Simulation summary

Compound; Space group; Theory; Unscreened plasma energy of free electrons [eV]; Least unscreened plasma energy over polarisations [eV]; Lowest plasmon [eV]; Sunlight absorbed by an opaque piece [%]; Daylight through a 10 nm film [%]; Width of hyperbolic range [eV]
NbWSi4; C2/m; r2SCAN; 4.25; 3.22; 21.12; 53; 19; 0.00